AlGa3As4 in Pm-3m by GGA-PBEsol => excess enthalpy over a mechanical mixture of Fm-3m AlAs and Fm-3m GaAs 4.851 meV per atom